Computed values

Ca$_{2}$Mg$_{2}$As$_{2}$IBr [Pmm2, #25], 2 + 2 superlattice | PBEsol | formation energy: -0.97 eV per atom